First-principles data

Within rVV10, Zr2HfSe3S3 (space group P1) (remark: without LO-TO splitting) is found to have a top optical phonon of 293 cm-1.

NaCl-type strontium oxide (+2.25% [001] uniaxial strain) was studied in r²SCAN, where its lowest optical phonon at the zone centre (negative if imaginary) equals 163.8 cm⁻¹.

Within PET-OMat-S (machine-learned potential), TiAg2BeS4 (space group I-42m) (-3% [100] uniaxial strain) (remark: without LO-TO splitting) is found to have a top optical phonon of 474 cm-1.

Within HSE, Ti3O (space group R-3c) is found to have a lowest optical phonon at the zone centre (negative if imaginary) of 166.7 cm⁻¹.

HfVSi (space group P4/nmm) was studied in GGA-PBEsol, where its density of states within about 0.2 eV of the Fermi level equals 0.447 states/eV per atom, its Drude plasma energy (mean over directions) equals 3.750 eV, its Drude plasma energy (in the basal plane) equals 4.161 eV, its Drude plasma energy (along c) equals 2.750 eV, its resistivity times mean free path, ρλ (mean over directions) equals 16.10 10⁻¹⁶ Ω m² and its resistivity times mean free path, ρλ (in the basal plane) equals 13.12 10⁻¹⁶ Ω m².

Within r²SCAN, Al4NAs3 (space group Pmm2) (fixed Ga4NAs3 cell) is found to have a mean distance to the nearest neighbour of 2.197 Å and a mean distance from the Al site to its first shell of neighbours of 2.225 Å.

Within GGA-PBEsol, Ir3Fe (space group P4/mmm) (+2.25% (001) biaxial strain) is found to have a volume of 13.7 Å³/atom.

ZrAs2O6F2 (space group P-3m1) was studied in HSE06+D3, where its calculated smallest direct gap equals 5.875 eV.